Calculated properties

Pca2_1 Hf₀.₅Zr₀.₅O₂ (011) slab in vacuum (8 cation layers), polar axis: c, ordering: alternate Hf/Zr planes, positive-face adsorbate: F⁻, negative-face adsorbate: H⁺, coverage: 1 of each per 37 Å² cell; HSE06 on r2SCAN+rVV10 geometries (remark: not checked against measurements); surface formation energy (mean of both faces, relative to the crystal and free HF at 0 K): 0.95 J/m2; formation energy relative to monoclinic P21/c bulk and gas-phase HF at 0 K: 344.7 meV per cation; ΔE_bulk of the parent phase relative to the m-phase (P21/c): 66.5 meV per cation
diamond cubic Si, substitutional Te atom, total magnetization (μB): 1 for q = +1, 0 for q = 0; DD-r2SCAN (remark: such values missed their lab check); vertical emission energy for radiative capture of an electron by the defect in charge state +1: 0.16 eV; vertical photoionization energy for electron emission from charge state 0: 0.19 eV; vertical PL energy, valence band hole captured by the defect at q = 0: 0.95 eV; vertical photoionisation energy for hole release from charge state +1: 0.98 eV
β-Si3N4 (P63/m), Be on Si's site, charge -2, no free-carrier scattering, 1e20 defects/cm³, averaged over directions; r2SCAN + T-matrix and Boltzmann transport (remark: this method missed its lab check on dopants that give free carriers; the defect's scattering is probably a little low; the change in the bonds probably reaches beyond the atoms calculated; this method makes the pure crystal's conductivity far too high); excess thermal resistivity at 300 K: 1.3 m K/kW
wurtzite AlN alloyed with Zn and Si at 25% and 25% of the cation sites, respectively, stress-free, Al₂₄Zn₁₂Si₁₂N₄₈ SQS supercell, one configuration; r²SCAN (remark: the same calculation in r2SCAN+rVV10 missed its lab check); ordinary component of the high-frequency dielectric tensor, E ⊥ c: 4.59; ε∞,∥: 4.76
gas-phase dissociative ionization e⁻ + WF5(NEt2) → WF4(NEt2)⁺ + F + 2 e⁻; ωB97M-V//ωB97X-D3(BJ) (remark: not checked against measurements); minimum energy thermochemically required for the reaction at 0 K: 12.05 eV
gas-phase ion-pair formation e⁻ + GaH2(OMe) → GaH2⁺ + OCH3⁻ + e⁻; CCSD(T)//ωB97X-D3(BJ) (remark: not checked against measurements); minimum energy thermochemically required for the reaction at 0 K: 9.59 eV
substrate-free ZrO₂ film 5 cation layers thick, cut parallel to the (101) plane of the tetragonal P42/nmc crystal, indexing cell: 3.6 × 3.6 × 5.2 Å, surface substitution: O → 2 Cl, count on each face: 1 per 45 Å² cell; r2SCAN+rVV10 (remark: not checked against measurements; the k-mesh can miss a band edge); χ (bulk CBM, two-surface average): 4.10 eV
InGaZnO₄ in the amorphous state, O atom (bonded to 2 In, 1 Ga and 1 Zn; 3.39 Å from the defect) at interstitial H (charge -1; as a hydroxyl; nearest metals Zn at 2.6 Å, Ga at 2.7 Å, In at 2.7 Å, Zn at 2.8 Å and Ga at 2.8 Å); LAK on r2SCAN geometries (remark: such values missed their lab check; a learned potential made the glass; metals trap two of the electrons, and in HSE06 such forms are almost never as stable as charge +1); C_Q (e²qQ/h) of ¹⁷O: -2.57 MHz
4H-SiC (P63mc), interstitial Si, 4H polytype, charge 0, Cs symmetry, local vibrational mode: the 3rd highest of 4 found about its light atoms, mostly of atoms other than the defect's Si, in a phonon gap; r²SCAN (remark: its lab check passed, but had no case like this; further local modes may be missing); harmonic vibrational frequency: 690 1/cm; harmonic frequency with the defect's ²⁸Si replaced by ³⁰Si: 688 1/cm
an isolated pair of neutral N and Re atoms, lowest electronic state found, classical scattering by the repulsive part of the potential, Re striking N at rest, by laboratory energy; scalar-relativistic r2SCAN (remark: not checked against measurements); nuclear stopping cross-section Sn(E) at E = 1429 eV: 489 eV Å²; nuclear stopping cross-section Sn(E) at E = 4288 eV: 927 eV Å²; nuclear stopping cross-section Sn(E) at E = 14294 eV: 1600 eV Å²; nuclear stopping cross-section Sn(E) at E = 42882 eV: 2300 eV Å²
reaction Ru(CO)₂(PH₃)(g) + e⁻ → Ru(CO)(PH₃)⁻(g) + CO⁺(g) + e⁻; PBE0-D3(BJ)//ωB97X-D3(BJ) (remark: not checked against measurements); minimum energy thermochemically required for the reaction at 0 K: 15.02 eV
interstitial-type H defect near the boundary of non-crystalline HfO₂ on non-crystalline InGaZn₄O₇, distance to interface 1 = 4.7 Å, in a-HfO₂, CN(O) = 1 at q = +1, CN(Hf) = 3 at q = -1; HISS (remark: one site in one model; one charge is only metastable; the same calculation in HSE06 missed its lab check); (+1/0) charge transition level above the VBM of amorphous InGaZn₄O₇: 7.54 eV; (+1/-1) charge transition level above the VBM of amorphous InGaZn₄O₇: 4.62 eV
Si₃N₄-on-silicon system with (111) substrate orientation, N atom (bonded to 3 Si at 1.67 to 1.74 Å; 4.0 Å into the amorphous Si3N4 from the interface) in a stack; r2SCAN ΔSCF on HSE06 geometries (remark: atoms' shifts narrowly missed their lab check; one small model of the interface); nitrogen 1s binding energy minus its average over the interior of the amorphous Si₃N₄ layer: -0.43 eV
adsorbed OH on the Al-terminated γ-TiAl(110) surface; rev-vdW-DF2 (remark: this method missed its lab check); formation energy referenced to gas-phase H₂O and H₂: -1.27 eV
centrosymmetric orthorhombic (Pbcn) HfO₂ with Ce dopants on 6.25% of the metal sites, stress-free, Hf₃₀Ce₂O₆₄ SQS supercell, one configuration; r²SCAN; shortest lattice parameter of the pseudocubic cell: 4.943 Å; middle pseudocubic lattice parameter: 5.240 Å; longest pseudocubic lattice constant: 5.739 Å
the gas-phase silylation PtCl2(CO)2 + SiH4 → Pt(SiH3)Cl(CO)2 + HCl; transition-state theory with Eckart tunneling on PW6B95-D3(BJ)//ωB97X-D3(BJ) (remark: not checked against measurements); log10(k∞/cm³ molecule⁻¹ s⁻¹) at 100 °C: -28.6; log10(k∞/cm³ molecule⁻¹ s⁻¹) at 200 °C: -25.3; log10(k∞/cm³ molecule⁻¹ s⁻¹) at 300 °C: -23.1; log10(k∞/cm³ molecule⁻¹ s⁻¹) at 400 °C: -21.6
Sb-doped SiGe (F-43m, 3.7×10²⁰ cm⁻³, 1.56% of Si sites substituted), long-range-ordered alloy, regularly spaced neutral dopants, constrained to the pristine r2SCAN cell, no SO coupling; TASK on r2SCAN geometries (remark: not checked against measurements); calculated bandgap of the undoped material: 1.105 eV
α-Al₂O₃, C–H complex (C_Al–Hᵢ), charge -1, spin 1/2, about C1 symmetry, nucleus: Al with 6 O at 1.77 to 2.04 Å, 2.79 Å from the atom with the most spin; DD-PBE0 on HSE06 geometries (remark: this charge is never the stable one; the isotropic part lacks core polarization); a_iso(²⁷Al): 25.3 MHz; ²⁷Al anisotropic hyperfine constant b (A∥ = a + 2b): 2.04 MHz
the reaction CHCHCO* → CCHCO* + H* on Ru(0001); RPBE//rev-vdW-DF2 (remark: not checked against measurements); surface reaction energy ΔE, each adsorbate in its own cell: -0.16 eV
pseudomorphic Pt/Au(110); GGA-PBEsol (remark: the same calculation in r2SCAN+rVV10 missed its lab check on wetting; the program warned about an electronic state); binding energy per atom of the first monolayer relative to free atoms (positive = bound): 5.66 eV
wurtzite AlN with 8.33% Sc on the cation sublattice, (0001) growth plane, +2% biaxial strain, one quasi-random Al₄₄Sc₄N₄₈ simulation cell, free of domain walls; LDA (remark: not checked against measurements); C11: 339 GPa; C12: 125 GPa; C13: 120 GPa; C33: 255 GPa; C44: 120 GPa
gaseous Mg(NH2)(NEt2), name: amido(diethylamido)magnesium; r2SCAN-D4//ωB97X-D3(BJ) (remark: not checked against measurements); vertical ionisation energy (VIE): 7.01 eV; adiabatic ionization potential: 6.79 eV; adiabatic EA: 0.31 eV; negative-ion vertical detachment energy: 1.01 eV
zinc blende AlP, substitutional As impurity at the Al site; HSE; nearest-neighbor As-P distance (charge state +2): 2.36 Å; magnitude of the As displacement from its lattice site for defect charge +2: 0.02 Å; nearest-neighbor As-P distance (charge state +1): 2.40 Å; magnitude of the As displacement from its lattice site for defect charge +1: 0.03 Å
Mo(NtBu)2(NMe2)2 adsorbed on Si0.5Ge0.5(100)-(2×1), with one H on each dimer atom, molecularly adsorbed at 0.41 per nm²; HSE06-D3//r2SCAN+rVV10 (remark: not checked against measurements; one random arrangement of the alloy); Ead (negative values indicate attraction to the surface): -0.90 eV